Calculated properties

Calculations on Na2Li2SeS3 (No. 156) with PET-OMat-S (machine-learned potential) yield a volume per atom of 20.5 Å^3/atom.

Calculations on a vanadium-on-Nb substitution in NbW3Te8 (No. 6) (substituted fraction x = 1/4) with MACE-MPA-0 (machine-learned potential) (remark: doubtful: it includes the strain energy of another functional's geometry) yield an energy of substitution of 0.48 eV.